formula & space group & method & remark & formation energy per atom [eV atom⁻¹] \\
\hline
ordered NiGe$_{0.5}$Si$_{0.5}$ & No. 25 & DFT (r2SCAN) & doubtful: it includes the strain energy of another functional's geometry & -0.24 \\
ordered Mg$_{0.375}$Zn$_{0.625}$O & No. 6 & vdW-DF2 & - & -2.23 \\
NbMoAl10 & P312 & DFT-PBEsol & - & -0.23 \\
CaFe$_{3}$Al$_{9}$ & No. 155 & DFT-PBE & - & -0.21 \\